Simulation summary

N substituting for O in Rb2In2As2O (C2/m) (1 in 4) was studied in PBEsol+SOC, where its net spin moment of the cell equals 0.975 μB, its largest spin moment on one atom equals 0.381 μB and its largest orbital moment on one atom, in size equals 0.002 μB.
The (110) facet of TiIr<sub>2</sub>In (#123) (8.4 Å film) was studied in mBEEF, where its work function equals 4.70 eV.